1. Cu(100) on a Ga2AsP(001) [zincblende (100)] substrate: r²SCAN+rVV10 (remark: this method failed a lab check: work of separation) work of separation (WoS) 1.90 J/m2
2. LaYO3(001) on a cubic C(110) substrate: r²SCAN+rVV10 d_min (film–substrate) 1.42 Å